Compound; Space group; System; Theory; Remark; Result
GaAs(110) (clean surface); -; "surface As atom (bonded to 3 Ga, and to Al of the adsorbate; 0.1 Å below the adsorbate-free surface's top heavy atom; one of 2 alike) beside the adsorbed product of the step AlMe3 → AlMe2* + Me*, at a coverage of 0.74/nm²"; r2SCAN on r2SCAN+rVV10 geometries; the product may have lower forms; "ground-state Bader charge of As -1.00 e; Q_Bader of As (final state, incl. core-hole charge) -0.95 e; highest minus lowest initial-state As 3d5/2 core-level shift (CLS) among like atoms 0.22 eV"
CuAu-type InGaAs₂; -; (Be_Ga + v_As) complex, net charge 0 e, In/Ga ordering on alternate (001) planes, unlike the near-random real alloy; DFT-r2SCAN; the vacancy's electrons may be shared out unevenly; "2-atom average of the As net atomic charge (Bader) at 4.4 Å from the defect center -0.69 e; 2-atom average of the In net atomic charge (Bader) at 4.9 Å from the defect center 0.70 e; QTAIM charge of a single Ga atom 5.0 Å away from the defect centre 0.68 e"
4H-SiC; -; (As_Si + S_C) complex, 4H polytype, charge +1, on the Si site with 4 C at 1.89 to 1.90 Å and the C site with 4 Si at 1.88 to 1.90 Å, atom: As with 3 C at 1.92 Å, 3 Si at 2.51 to 2.52 Å and 1 S at 2.67 Å, part of the defect; DFT-r2SCAN; -; ground-state Bader charge of As 0.66 e
diamond-cubic Ge; Fd-3m; As on Ge's site next to Bi on Ge's site, at the measured lattice, charge 0, atom: As with 3 Ge at 2.44 Å, part of the defect; DFT-r2SCAN; -; ground-state Bader charge of As -0.41 e